Calculated properties

## Ga on Si's site near the interface of SiO2 on the polar faces of GaN, 5.7 Å into the amorphous SiO2 from interface 2, the N face, (000-1), of GaN against SiO2, at a site bonded to 4 O
HISS results
remark: one site in one model; the same calculation in HSE06 missed its lab check
0/-1 trap level above the GaN valence band edge: 0.93 eV